{"compound": "Re", "space_group": "No. 194", "system": "interstitial carbon atom, C at its preferred site, with 6 Re in its coordination shell", "method": "r2SCAN meta-GGA", "nearest C–Re separation [angstrom]": 2.04, "separation of the carbon atom from the closest ideal C-neighboring rhenium lattice site [angstrom]": 1.95}